First-principles data

According to r²SCAN ΔSCF on r²SCAN+rVV10 geometries, a surface Zn atom (bonded to O and 2 F, and to 2 F of the adsorbate; 2.6 Å below the adsorbate-free surface's top heavy atom) beside intact adsorbed MoF6 on fluorinated wurtzite-phase ZnO(10-10) carrying 11.9 F/nm² (θ = 0.75 nm⁻²) (remark: its lab check passed, but had no case like this; the surface is metastable, as it has a lower form; partly dissociated, with a bond stretched by over 18%; its calibration, in a metal, may not carry over; at best metastable, as a reacted form is lower; a bond of the surface opens) has a core-level Zn 2p3/2 binding energy (from the vacuum level of the adsorbate-free surface, calibrated to one measured line) of 1029.11 eV.